Calculated properties

1. cubic copper tin tungsten selenide (Cu₆SnWSe₈) (F-43m), W-on-Sn antisite defect: r2SCAN with HSE06 band edges (remark: further charges may be stable) emission width at 300 K (hole capture at charge +1) 0.20 eV
2. orthorhombic cobalt disilicide(100) surface (Cmce), terminated by a half-occupied layer of Si, with Co beneath: r²SCAN work function 4.93 eV [expt.: CoSi2 (Fm-3m): work function 4.4 eV (approximate mid-value of reported values)]